DFT results

With DFT (LDA), we obtain for the (001) surface of Ca4Mg in P-421c (7.7 Å film) (remark: doubtful: it includes the strain energy of another functional's geometry) a surface energy of 0.62 J/m². Calculations on the tetragonal RuNi₄Al₅ (101) surface in P4/mmm (11.4 Å film) with DFT (LDA) (remark: doubtful: it includes the strain energy of another functional's geometry) yield a surface energy of 2.69 J/m². Calculations on the (100) surface of TiCo3 in I4/mmm (5.3 Å film) with DFT-PBEsol yield a surface energy of 2.84 J/m². Calculations on the hexagonal KZnP (112̄0) surface in P6̄m2 (12.1 Å film) with DFT-HSE06 yield a surface energy of 0.53 J/m². Calculations on the tetragonal Ti₄NbCo₅ (110) surface in P4/mmm (8.2 Å film) with DFT-PBEsol yield a surface energy of 2.08 J/m². With rev-vdW-DF2, we obtain for the tetragonal Y₂HfN₃ (110) surface in I4/mmm (9.5 Å film) (remark: doubtful: it includes the strain energy of another functional's geometry) a surface energy of 1.31 J/m². Calculations on the trigonal Rh₂In₃ (0001) surface in P3̄m1 (5.5 Å film) with r2SCAN+SOC yield a surface energy of 1.07 J/m². With BLYP, we obtain for the monoclinic RhNiCu₂ (010) surface in C2/m (7.7 Å film) (remark: doubtful: it includes the strain energy of another functional's geometry) a surface energy of 1.56 J/m².